Calculated properties

Formula	Space group	Functional	Electron mean free path at 300 K [nm]
orthorhombic MgCoB4	No. 55	phonons alone in PBEsol, at 300 K	13.3
YAlSi	Cmcm	phonons alone in PBEsol, at 300 K	12.4
trigonal K8LiTe	No. 156	phonons alone in PBEsol, at 300 K	24.9
tetragonal MgPd5Te2	No. 139	phonons alone in PBEsol, at 300 K	5.0